Calculated properties

formula; symmetry; case; functional; remark; result
K₂PrBr₅; Pnma; at T = 300 K; r²SCAN+rVV10; -; "lattice thermal conductivity (a) 0.50 W/(m K); lattice thermal conductivity (b) 0.73 W/(m K); lattice thermal conductivity (c) 0.51 W/(m K)"
BaMgNiF6; P-31c; -; r²SCAN+U; has imaginary modes; "most imaginary phonon frequency -14 cm-1; highest phonon frequency 530 cm-1"